| compound | case | method | remark | result |
|---|---|---|---|---|
| a-TiO2 slab with 4.1 surface OH per nm² | reaction O-[C3H9Si]* + Hf(NMe2)4 → O-Hf(NMe2)3* + [C3H9Si]NMe2 (Hf(NMe2)4 = tetrakis(dimethylamido)hafnium) at a full inhibitor layer of (dimethylamino)trimethylsilane (bound by SiMe3(NMe2) + H* → SiC3H9* + C2H7N; 3.4 per nm²), less one molecule per cell,, simulation cell cross-section 1.46 nm² | r2SCAN+rVV10 | an unconfirmed saddle; one patch of a glass that a learned potential made | length of the reacting Si–N bond in the transition-state structure 2.49 angstrom; length of the reacting Hf–O bond in the transition-state structure 2.42 angstrom; length of the reacting Si–O bond in the transition-state structure 1.80 angstrom; length of the reacting Hf–N bond in the transition-state structure 2.14 angstrom |
| pristine W(110) | reaction SiH(NMe2)3 → SiH(NMe2)2* + NMe2* (SiH(NMe2)3 = tris(dimethylamino)silane) at a full inhibitor layer of butanethiol (bound by BuSH → C4H9* + S* + ½ H2; 2.7 per nm²), simulation cell cross-section 1.48 nm² | r2SCAN+rVV10 | an unconfirmed saddle; the inhibitors move aside, over an unknown barrier | length of the reacting Si–N bond in the transition-state structure 2.56 angstrom; length of the reacting N–W bond in the transition-state structure 2.20 angstrom |